First-principles data

Al-for-Zr substitution at the (010)-plane 180° ferroelectric domain wall in o-phase (Pca2_1) ZrO2 (with the tetragonal pattern reversed and the polar layers in register, which is locally Pbca, charge -1, defect at (0, 0, 0) of the non-polar parent's cell, one defect per 54 Å² of wall) was studied in r2SCAN+rVV10, where its shortest Al bond length at the most stable site at the domain wall equals 1.84 Å, its QTAIM (Bader) net charge of Al at its lowest-energy position at the domain wall equals 2.59 e, its shortest Al bond length in the preferred domain equals 1.90 Å and its Bader charge of Al in its preferred domain equals 2.60 e.

Al on the Hf sublattice paired with a missing O atom at the 180° ferroelectric domain wall on (010) in polar orthorhombic (Pca2₁) Hf0.5Zr0.5O2 (with the tetragonal pattern reversed and the polar layers in register, which is locally Pbca, cations ordered in planes that alternate along c, charge +1, defect at (0, 0, 0) and (-0.25, -0.25, -0.25) of the non-polar parent's cell, 3-fold O site, one defect per 53 Å² of wall) was studied in r2SCAN+rVV10 (remark: the defect changes its form as the wall passes), where its shortest Al bond length in the preferred domain equals 1.83 Å and its Bader charge of Al in its preferred domain equals 2.59 e.